Calculated properties

formula, space group, theory, result
Cu1 Mg2 Rh2 Sc5, P4/mbm, r²SCAN, "electrons per atom (filled shells, Sc 3d) 1.9; band centre from the Fermi level (filled shells, Sc 3d) -1.75 eV; electrons per atom (filled shells, Rh 4d) 8.5; band centre from the Fermi level (filled shells, Rh 4d) -2.84 eV; electrons per atom (filled shells, Cu 3d) 9.7; band centre from the Fermi level (filled shells, Cu 3d) -3.31 eV"
Cu1 O8 Rh3 Sr2, Cm, r²SCAN+U, "electrons per atom (filled shells, Cu 3d) 9.3; band centre from the valence band top (filled shells, Cu 3d) -3.69 eV; electrons per atom (filled shells, Rh 4d) 7.2; band centre from the valence band top (filled shells, Rh 4d) -2.60 eV; electrons per atom (filled shells, O 2p) 5.0; band centre from the valence band top (filled shells, O 2p) -3.95 eV"
Ca2 Ir3 Pt1 Si4, P-4m2, r²SCAN, "electrons per atom (filled shells, Ir 5d) 8.2; band centre from the Fermi level (filled shells, Ir 5d) -3.47 eV; electrons per atom (filled shells, Pt 5d) 9.0; band centre from the Fermi level (filled shells, Pt 5d) -4.68 eV; electrons per atom (filled shells, Si 3p) 2.9; band centre from the Fermi level (filled shells, Si 3p) -4.32 eV"
MgNiO2, I41/amd, r²SCAN+U, "electrons per atom (filled shells, Ni 3d) 8.2; band centre from the valence band top (filled shells, Ni 3d) -2.49 eV; electrons per atom (filled shells, O 2p) 5.4; band centre from the valence band top (filled shells, O 2p) -2.73 eV"
Ca1 Cu8 In3, R3m, r²SCAN, "electrons per atom (filled shells, Cu 3d) 9.8; band centre from the Fermi level (filled shells, Cu 3d) -2.97 eV; electrons per atom (filled shells, In 5s) 1.3; band centre from the Fermi level (filled shells, In 5s) -5.66 eV; electrons per atom (filled shells, In 5p) 2.6; band centre from the Fermi level (filled shells, In 5p) -3.41 eV"
Fe1 H5 N1 O10 P3, C2/c, r²SCAN+U, "electrons per atom (filled shells, P 3p) 1.1; band centre from the valence band top (filled shells, P 3p) -5.52 eV; electrons per atom (filled shells, O 2p) 5.1; band centre from the valence band top (filled shells, O 2p) -2.99 eV"
Nb1 Ti6 Zn1, P4/mmm, r²SCAN, "electrons per atom (filled shells, Ti 3d) 3.0; band centre from the Fermi level (filled shells, Ti 3d) -1.29 eV; electrons per atom (filled shells, Nb 4d) 4.5; band centre from the Fermi level (filled shells, Nb 4d) -1.78 eV; electrons per atom (filled shells, Zn 3d) 9.9; band centre from the Fermi level (filled shells, Zn 3d) -7.02 eV"
Ba2 P1 Pd6 Sn1, R-3m, r²SCAN, "electrons per atom (filled shells, Ba 5p) 6.0; band centre from the Fermi level (filled shells, Ba 5p) -13.83 eV; electrons per atom (filled shells, Pd 4d) 9.4; band centre from the Fermi level (filled shells, Pd 4d) -2.96 eV; electrons per atom (filled shells, Sn 5s) 1.4; band centre from the Fermi level (filled shells, Sn 5s) -8.31 eV"